At the LAK level, O on N's site in a stack of monoclinic HfO2(010) between TiN(001) electrodes with 3.7 more O per nm² (located in the electrode at a distance of 4.2 Å from interface #1, CN = 6 (Ti), areal concentration 9.4×10¹³ cm⁻²) (remark: one site in one model; only its sign was checked against measurements) shows an electron Schottky barrier shift (positive if the effective work function rises) of 0.04 eV.